La2InGa3 (Fmmm) | DFT (r2SCAN) | wavelength (dip in reflectance) 510 nm | reflectance (dip in reflectance) 43 %
Se8TlV5 (Cm) | DFT (r2SCAN) | nearest neighbours (V–Se) 2.40 Å | nearest neighbours (Tl–Se) 3.31 Å
Li2NiO8Sn3 (R-3m) | r²SCAN+U | largest spin moment within a sphere 1.70 μB
BaScSi (P4/nmm) | DFT (r2SCAN) | electrons per atom (filled shells, Ba 5p) 6.0 | band centre from the Fermi level (filled shells, Ba 5p) -14.40 eV | electrons per atom (filled shells, Sc 3d) 1.9 | band centre from the Fermi level (filled shells, Sc 3d) -1.74 eV | electrons per atom (filled shells, Si 3p) 3.8 | band centre from the Fermi level (filled shells, Si 3p) -2.10 eV
CaFe3O13P3 (P21/m) | r²SCAN+U | net magnetic moment 0.25 μB per atom
Hf8Zr3 (R-3m) | DFT (r2SCAN) | unscreened plasma energy of free electrons 5.65 eV | least unscreened plasma energy over polarisations 5.28 eV | lowest plasmon 9.31 eV | plasmonic quality −ε1/ε2 at 633 nm 0.40 | sunlight absorbed by an opaque piece 39 % | daylight through a 10 nm film 32 %
MgCoCl4·8H2O (P-1) | r²SCAN+U+rVV10 | distance to the next valence band of its spin 0.01 eV
Au4Ba3Zn7 (C2/m) | DFT (r2SCAN) | unscreened plasma energy of free electrons 3.51 eV | least unscreened plasma energy over polarisations 2.46 eV | lowest plasmon 8.32 eV | plasmonic quality −ε1/ε2 at 633 nm 0.48 | sunlight absorbed by an opaque piece 36 % | daylight through a 10 nm film 29 %
Br6Cs2KYb (Fm-3m) | hybrid DFT (HSE06) | calculated least direct gap 2.83 eV
LaPd4Zn8 (I4/mmm) | DFT (r2SCAN) | mean Bader basin volume (La) 21.3 Å³ | mean Bader basin volume (Pd) 18.3 Å³ | mean Bader basin volume (Zn) 14.4 Å³
Ir4NiRh4 (I4/mmm) | DFT (r2SCAN) | calculated band gap with spin-orbit coupling 0.00 eV
C2FY2 (C2/c) | DFT (r2SCAN) | interband ε2 (0.5 eV) 21 | interband ε2 (0.75 eV) 15 | interband ε2 (1 eV) 13 | interband ε2 (1.25 eV) 11 | interband ε2 (1.5 eV) 9.2 | interband ε2 (2 eV) 5.9
C2Hf4SbTe (P-6m2) | DFT (r2SCAN) | width of hyperbolic range 0.00 eV | mean interband ε2 from 800 to 2500 nm 33
Au7Ge2In (I4/mmm) | DFT (r2SCAN) | calculated band gap 0.00 eV
C4H10I3NOPb (P212121) | r²SCAN+rVV10 | distance to the next valence band 0.00 eV
La2MgMnO8Sr2 (C2/m) | r²SCAN+U shifted to the HSE06 gap | refractive index at 589 nm (at 12° from c) 2.16 | refractive index at 589 nm (along b) 2.19 | refractive index at 589 nm (at 29° from a) 2.21
La2Rh2Zn (C2/c) | DFT (r2SCAN) | colour CIELAB (L*) 76 | colour CIELAB (a*) 1 | colour CIELAB (b*) -1 | colour CIELAB (C*) 1
CaTiTa(PO4)3 (R3c) | hybrid DFT (HSE06) | calculated least direct gap 2.04 eV
WAl2 (P6422) | DFT (r2SCAN) | wavelength (dip in reflectance) 480 nm | reflectance (dip in reflectance) 27 %
YMnGaO5 (Pbam) | r²SCAN+U | electron density of states mass 0.47 m_e | effective density of conduction states at 300 K 8.1e+18 per cm³ | distance to the next conduction band of its spin 0.37 eV | distance to the conduction bottom of the other spin 0.41 eV | hole mass 2.8 m_e | hole density of states mass 5.4 m_e
Cl6Cu2NaPb (P1) | r²SCAN+rVV10 | formation energy -1.20 eV per atom
C38H34Br2P2Pd (P-1) | hybrid DFT (HSE06) | calculated least direct gap 3.42 eV | calculated band gap with spin-orbit coupling 3.31 eV
Pd3Pt3Sn2 (Pmmm) | DFT (r2SCAN) (remark: metallic, and in good metals electrons carry most of the heat) | bulk over shear modulus 2.82 | longitudinal sound speed 4.40 km/s | transverse sound speed 2.16 km/s | mean sound speed 2.42 km/s | Debye temperature 286 K | minimum lattice thermal conductivity 0.76 W/(m K)
LaBr2F (R3m) | r²SCAN+rVV10 | electrons per atom (filled shells, La 5d) 1.2 | band centre from the valence band top (filled shells, La 5d) -2.51 eV | electrons per atom (filled shells, La 4f) 0.2 | band centre from the valence band top (filled shells, La 4f) -1.99 eV | electrons per atom (filled shells, Br 4p) 5.3 | band centre from the valence band top (filled shells, Br 4p) -1.11 eV